Computed values

Crystal, Symmetry, System, Functional, Remark, Result
KCaBr3, Cmcm, -0.75% biaxial strain in the (001) plane, PET-OMat-S (machine-learned potential), -, "energy relative to the unstrained cell 0.377 meV/atom; mean in-plane stress, positive in tension -0.244 GPa"
In₂Ga₄P₃Bi₃, P3m1, -, r2SCAN, -, formation energy -0.12 eV per atom
ZrMo, P4/nmm, -, HSE06, doubtful, mean Fermi velocity 4.362 10⁵ m/s
CdSiN₂, I-42d, biaxially strained by +2.4% in the (001) plane, LDA, without LO-TO splitting, highest zone-center phonon 898 cm⁻¹
Cd₂HgSSe₂, P3m1, -, r2SCAN, without LO-TO splitting, highest zone-center phonon 254 cm⁻¹
RbAgAlF6, C2, -, PET-MAD-S 1.6 (machine-learned potential), -, bulk modulus 33 GPa
BaNiBiO₆, P312, -, MACE-MPA-0 (machine-learned potential), without LO-TO splitting, highest zone-center phonon 572 cm⁻¹
Ta₅VSe₄, Cmmm, -, rVV10, -, shear modulus (Hill average) 37.71 GPa; Young's modulus (Hill average) 97.28 GPa; highest zone-centre vibration of the computed cell 301.7 cm⁻¹; energy of mixing from Ta3Se2 and V3Se2 in the I4/mmm structure 6.790 meV/atom; Poisson's ratio (Hill average) 0.290
Ti₆ZnSi, Pm-3, -, HSEsol, -, lowest optical phonon at the zone centre (negative if imaginary) 164.5 cm⁻¹
BaMgAu₂Zn, F222, -, r2SCAN, -, volume 23.9 Å³ per atom
BaSr3Mg2Sb4, Cm, -, MACE-MPA-0 (machine-learned potential), -, bulk modulus 30 GPa
CaAl₂Se₄, I422, -, PET-OMat-S+D3(BJ) (machine-learned potential), -, volume 24.3 Å³ per atom
Ca4Nb2Se9, P63/m, -, r2SCAN, -, calculated band gap 1.55 eV
PbGeSi₂O₈, Immm, -, WC, -, formation energy -1.80 eV per atom
Cs₂PbS₂O₈, R-3m, -, evGW0@PBEsol, -, calculated band gap 6.44 eV
Mg₅CdPt₄Au₂, I4/mmm, pressurized to 5 GPa, MACE-MPA-0 (machine-learned potential), without LO-TO splitting, highest zone-center phonon 311 cm⁻¹